{"formula": "Sc4GeAs2P", "sg": "P2/m", "xc": "r2SCAN meta-GGA", "n(Sc 3d) per atom summed over filled states": 1.8, "band center ε_3d − E_F of occupied Sc states [eV]": -1.98, "n(Ge 4s) per atom summed over filled states": 1.5, "band center ε_4s − E_F of occupied Ge states [eV]": -7.89, "n(Ge 4p) per atom summed over filled states": 3.2, "band center ε_4p − E_F of occupied Ge states [eV]": -1.42}
{"formula": "BaVMoO6", "sg": "C2", "xc": "r2SCAN+U", "n(O 2p) per atom summed over filled states": 4.9, "occupied O 2p band center relative to the valence band maximum [eV]": -3.75}
{"formula": "Ba10Sb4O3", "sg": "I4/mmm", "xc": "r2SCAN+rVV10", "n(O 2p) per atom summed over filled states": 5.3, "band center ε_2p − E_F of occupied O states [eV]": -4.38}
{"formula": "KNaPdTe2", "sg": "Cmc21", "xc": "r2SCAN+rVV10", "n(K 3p) per atom summed over filled states": 6.0, "occupied K 3p band center relative to the valence band maximum [eV]": -13.94, "n(Pd 4d) per atom summed over filled states": 9.3, "occupied Pd 4d band center relative to the valence band maximum [eV]": -2.43, "n(Te 5s) per atom summed over filled states": 1.8, "occupied Te 5s band center relative to the valence band maximum [eV]": -10.65}
{"formula": "La5Pb3Se", "sg": "P63/mcm", "xc": "r2SCAN meta-GGA", "n(Pb 6p) per atom summed over filled states": 3.0, "band center ε_6p − E_F of occupied Pb states [eV]": -1.48, "n(Se 4p) per atom summed over filled states": 4.4, "band center ε_4p − E_F of occupied Se states [eV]": -4.12}
{"formula": "C10H16Ga2", "sg": "P21/c", "xc": "r2SCAN+rVV10", "n(Ga 4s) per atom summed over filled states": 0.9, "occupied Ga 4s band center relative to the valence band maximum [eV]": -5.02, "n(Ga 4p) per atom summed over filled states": 1.3, "n(C 2p) per atom summed over filled states": 3.4, "occupied C 2p band center relative to the valence band maximum [eV]": -3.49, "n(H 1s) per atom summed over filled states": 0.8}
{"formula": "Mn2Si", "sg": "Pnma", "xc": "r2SCAN meta-GGA", "n(Mn 3d) per atom summed over filled states": 5.9, "band center ε_3d − E_F of occupied Mn states [eV]": -2.29, "n(Si 3p) per atom summed over filled states": 3.2, "band center ε_3p − E_F of occupied Si states [eV]": -4.25}
{"formula": "CaMnC", "sg": "P4/nmm", "xc": "r2SCAN+rVV10", "n(Mn 3d) per atom summed over filled states": 5.8, "band center ε_3d − E_F of occupied Mn states [eV]": -2.85, "n(C 2p) per atom summed over filled states": 3.7, "band center ε_2p − E_F of occupied C states [eV]": -4.03}